Simulation summary

## initial complex formed between TaCl2F3 and HCl in the gas phase before protolytic cleavage to TaCl3F2 and HF, singlet state
ωB97X-D3(BJ) results
Ta-F distance (bond that the reaction breaks): 1.88 Å
Ta-F Mayer bond order (bond that the reaction breaks): 0.99
H-Cl distance (bond that the reaction breaks): 1.29 Å
H-Cl Mayer bond order (bond that the reaction breaks): 0.94
Ta-Cl distance (bond that the reaction forms): 2.81 Å
Ta-Cl Mayer bond order (bond that the reaction forms): 0.29